crystal; space group; theory; remark; mixing enthalpy with respect to Cm Cu₂ZnIn₂S₅ and Cm Cu₂ZnIn₂Se₅ [meV per atom]
monoclinic Cu₂ZnIn₂Se₂S₃; Cm; PBEsol+D3(BJ); doubtful: it includes the strain energy of another functional's geometry; 2.598